Calculated properties

trigonal Pt3SSe2Te3 [P3m1] / MS1 / density of states within about 0.2 eV of the Fermi energy 0.290 states/eV per atom
hexagonal CsCdP (cesium cadmium phosphide) [P63/mmc] / PBEsol+D3(BJ) / average electron effective mass 0.06 m0
tetragonal intermetallic MgPtPd2 [P4/mmm], +2% biaxial strain in the (001) plane / PET-OMat-S (machine-learned potential) / strain energy 3.016 meV per atom / average in-plane normal stress (+ tensile, − compressive) 1.792 GPa
trigonal Pb2CoZnO2Se2 [P3m1] / HISS (remark: not the ground state) / mean atomic volume 20.7 Å3/atom
tetragonal KAlS2 (potassium aluminum sulfide) [I-42d] / PET-OMAD-S+D3(BJ) (machine-learned potential) / C44 16.08 GPa / Hill-averaged Poisson ratio 0.329 / longitudinal wave velocity of the polycrystalline aggregate 4.898 km s⁻¹ / S-wave velocity of the polycrystalline material 2.473 km s⁻¹ / elastic-constant Debye temperature T_D 289.2 K
orthorhombic GaAlBN3 [Imm2] / GGA-PBEsol / mean atomic volume 9.1 Å3/atom
tetragonal La3YO4Br2I2 [I4mm] / DFT-LDA / m_h* (harmonic average over directions) 0.667 m0 / mixing enthalpy with respect to P4mm Y2O2BrI and P4mm La2O2BrI 5.121 meV per atom
tetragonal CaAg3Ge (calcium silver germanide) [P4mm] / r2SCAN+D3(BJ)-ATM / mean atomic volume 20.7 Å3/atom